Simulation summary

Formula  Space group  System  Method  Remark  Surface energy [J m⁻²]
ThCr2Si2-type Ru2BaAs2  -  (101) slab, d_slab = 11.8 Å  r²SCAN  -  1.32
Y6PSe3S2  C2/m, No. 12  (010) slab, d_slab = 5.9 Å  HSE06  doubtful: it includes the strain energy of another functional's geometry  0.97
CrTa2  I4/mmm, No. 139  (001) slab, d_slab = 14.5 Å  r²SCAN+rVV10  -  2.96
AuSn4Sb  C2/c  (110) surface, 11.4 Å film  HSE06  doubtful: it includes the strain energy of another functional's geometry  0.29
Fe5Si  Cmmm  (010) surface, 5.9 Å film  N12  doubtful: it includes the strain energy of another functional's geometry  3.04
Zn4PtY5  P4/mmm, No. 123  (110) slab, d_slab = 10.0 Å  r²SCAN+SOC  doubtful: it includes the strain energy of another functional's geometry  1.16
HfNi2Si2  P4/nmm  (100) surface, 3.7 Å film  HSE06  doubtful: it includes the strain energy of another functional's geometry  2.02
beta-RbCO2  -  (010) slab, d_slab = 16.9 Å  PBEsol  -  1.40
Cu7Ag2  Immm, No. 71  (110) slab, d_slab = 4.2 Å  r²SCAN  -  1.35
Mg3V2O8  R-3m  (0001) surface, 9.1 Å film  PBEsol  -  1.55
SnBa2Te3  P-3m1, No. 164  (11-20) slab, d_slab = 7.1 Å  MACE-MPA-0 (machine-learned potential)  -  0.44
CaBa  P4/nmm, No. 129  (110) slab, d_slab = 9.9 Å  r²SCAN+SOC  doubtful: it includes the strain energy of another functional's geometry  0.40
PtRu5  P-6m2, No. 187  (11-20) slab, d_slab = 6.8 Å  PBEsol  -  3.50
Ga2Pt2Ca  I4/mmm, No. 139  (100) slab, d_slab = 8.2 Å  HSEsol  doubtful: it includes the strain energy of another functional's geometry  1.18
GaPd2Sr2  Fdd2, No. 43  (100) slab, d_slab = 7.6 Å  SG4  doubtful: it includes the strain energy of another functional's geometry  0.98
Mn3Rh2Pt  P-3m1  (10-10) surface, 7.4 Å film  PBEsol  -  2.36
Sr2YS3  P-3m1  (11-20) surface, 8.1 Å film  HSE06  doubtful: it includes the strain energy of another functional's geometry  0.93
Pt4CoV5  P4/mmm, No. 123  (110) slab, d_slab = 3.8 Å  r²SCAN  -  2.67
InAg2Sr2  P4/mbm, No. 127  (100) slab, d_slab = 8.1 Å  LDA  doubtful: it includes the strain energy of another functional's geometry  0.92
Bi6AgPt  R-3, No. 148  (11-20) slab, d_slab = 7.0 Å  r²SCAN  -  0.34
Al4PtGe  P4/mmm, No. 123  (101) slab, d_slab = 3.4 Å  r²SCAN+SOC  doubtful: it includes the strain energy of another functional's geometry  1.03
UReB4  Cmmm  (010) surface, 4.6 Å film  rVV10+SOC  doubtful: it includes the strain energy of another functional's geometry  2.95
NiAu8  I4/mmm  (001) surface, 4.0 Å film  EAM (force field)  -  1.08
AgBa4Ge  C2/c, No. 15  (001) slab, d_slab = 6.2 Å  HISS  doubtful: it includes the strain energy of another functional's geometry  0.22